First-principles data

Boltzmann equation in r2SCAN run on ZnAlSbTe in No. 160 finished: Wigner coherence term as a fraction of the total lattice thermal conductivity at 300 K (r2SCAN, Boltzmann transport) = 0.26 %, lattice thermal conductivity anisotropy ratio κ_max/κ_min at 300 K (BTE, r2SCAN) = 1.11, lattice contribution to the thermal conductivity along the least conducting axis at 300 K, calculated by solving the BTE with the r²SCAN functional = 14.41 W/m·K, mean relative phonon linewidth at 300 K (BTE, r2SCAN) = 0.66 %, average κ_L at 300 K (BTE, r2SCAN) = 15.49 W/m·K, direction-averaged κ_L (r2SCAN, 300 K, 20 nm grains) = 3.31 W/m·K
Meep, on r2SCAN with the gap of HSE06 run on K6ZnSe4 in P63mc finished: wire-grid polarisation extinction ratio for 193 nm light = 30.3 dB, WGP transmittance at 193 nm = 28 %